Computed values

crystal; system; functional; remark; stable charge q for EV ≤ EF ≤ EC of Si [e]
an O vacancy near the interface of SiO2 on Si(110); 0.2 Å into the amorphous SiO2 from interface 1, at a site bonded to 2 Si; r²SCAN; "one site in one model; shallow levels aren't counted"; 0.00
a Si dangling bond (backed by two N and one O) with added SH near the interface of Si4O5N2 on Si(001); 1.9 Å into the amorphous Si4O5N2 from interface 1; HSE; "one site in one model; shallow levels aren't counted; a lower structure may be missing"; 0.00